## K2ZrSi3O9 (space group P63/m), Nb on Zr's site
DD-RSH-CAM results
(+/0) defect level above the top of the valence band: 5.40 eV
donor ionization energy (+/0): 3.72 eV
acceptor ionization energy (0/−): 7.04 eV
(0/−) defect level below the bottom of the conduction band: 2.08 eV
(−/2−) defect level above the top of the valence band: 8.80 eV
(−/2−) defect level below the bottom of the conduction band: 0.32 eV

## double perovskite strontium aluminum niobate, Li replacing Sr
DD-RSH-CAM results
(+/0) defect level above the top of the valence band: 1.11 eV
donor ionization energy (+/0): 4.62 eV
acceptor ionization energy (0/−): 1.13 eV
(0/−) defect level below the bottom of the conduction band: 4.60 eV

## SiSe<sub>2</sub> (silicon(IV) selenide) (space group I4/mcm), P replacing Si
r2SCAN+rVV10 with HSE06 band edges results
(+/0) defect level above the top of the valence band: 1.06 eV
donor ionization energy (+/0): 1.44 eV
acceptor ionization energy (0/−): 1.72 eV
(0/−) defect level below the bottom of the conduction band: 0.78 eV

## CsScMo<sub>2</sub>O<sub>8</sub> (cesium scandium double molybdate) (space group P-3m1), F replacing O, site 2d at 1/3 2/3 0.06
r2SCAN with HSE06 band edges results
remark: further charges may be stable
(+/0) defect level above the top of the valence band: 3.97 eV
donor ionization energy (+/0): 1.23 eV

## ZnY<sub>2</sub>S<sub>4</sub> (space group Pnma), Zn vacancy defect
r2SCAN with HSE06 band edges results
(−/2−) defect level above the top of the valence band: 1.10 eV
(−/2−) defect level below the bottom of the conduction band: 2.28 eV

## SrIn<sub>2</sub>S<sub>4</sub> (strontium thioindate) (space group Fddd), In vacancy defect, site 32h at 0.09 0 0.95
r2SCAN+rVV10 with HSE06 band edges results
remark: further charges may be stable
(−/2−) defect level above the top of the valence band: 2.04 eV
(−/2−) defect level below the bottom of the conduction band: 1.17 eV
(2−/3−) defect level above the top of the valence band: 2.12 eV
(2−/3−) defect level below the bottom of the conduction band: 1.10 eV

## K<sub>2</sub>Te<sub>3</sub> (dipotassium tritelluride) (space group Pnma), interstitial H
hybrid DFT (HSE06) results
(+/−) defect level above the top of the valence band: 0.76 eV
(+/−) defect level below the bottom of the conduction band: 0.50 eV

## low quartz (silicon(IV) oxide), Al replacing Si adjacent to Zr replacing Si
DFT (r2SCAN) results
acceptor ionization energy (0/−): 0.95 eV

## Al<sub>2</sub>GeSe (space group I-42d), Al vacancy defect
hybrid DFT (HSE06) results
remark: further charges may be stable
(+/−) defect level above the top of the valence band: 0.72 eV
(+/−) defect level below the bottom of the conduction band: 1.10 eV
(−/2−) defect level above the top of the valence band: 1.56 eV
(−/2−) defect level below the bottom of the conduction band: 0.25 eV

## 4H-SiC (space group P63mc), P on C's site next to interstitial H
DFT (r2SCAN) results
(2+/0) defect level above the top of the valence band: 0.73 eV

## Ga<sub>2</sub>MgSiN<sub>4</sub> (space group I-42m), C replacing N
DD-RSH-CAM results
(3+/2+) defect level above the top of the valence band: 0.18 eV
(3+/2+) defect level below the bottom of the conduction band: 4.64 eV
(2+/+) defect level above the top of the valence band: 0.78 eV
(2+/+) defect level below the bottom of the conduction band: 4.05 eV
(+/0) defect level above the top of the valence band: 0.99 eV
donor ionization energy (+/0): 3.84 eV

## AgLaSrSe<sub>2</sub>S (space group Cmcm), S vacancy defect
r2SCAN+rVV10 with HSE06 band edges results
remark: further charges may be stable
(2+/0) defect level above the top of the valence band: 0.78 eV
(2+/0) defect level below the bottom of the conduction band: 1.53 eV

## rhombohedral lanthanum aluminum oxide, Zr replacing La
hybrid DFT (HSE06) results
(+/0) defect level above the top of the valence band: 4.52 eV
donor ionization energy (+/0): 0.92 eV
acceptor ionization energy (0/−): 5.40 eV
(0/−) defect level below the bottom of the conduction band: 0.03 eV

## Zn<sub>4</sub>Se<sub>3</sub>S (space group R3m), interstitial H
DD-RSH-CAM results
(+/−) defect level above the top of the valence band: 2.05 eV
(+/−) defect level below the bottom of the conduction band: 1.04 eV

## Cu2In2SeS3 (space group C2), In on Cu's site
hybrid DFT (HSE06) results
remark: further charges may be stable
(2+/+) defect level above the top of the valence band: 1.04 eV
(2+/+) defect level below the bottom of the conduction band: 0.04 eV
(+/0) defect level above the top of the valence band: 1.08 eV
donor ionization energy (+/0): 0.01 eV

## In2Ge2O7 (space group Fd-3m), N on O's site, site 8a at 0.12 0.12 0.12
hybrid DFT (HSE06) results
remark: further charges may be stable
(+/0) defect level above the top of the valence band: 0.48 eV
donor ionization energy (+/0): 2.61 eV
acceptor ionization energy (0/−): 0.57 eV
(0/−) defect level below the bottom of the conduction band: 2.52 eV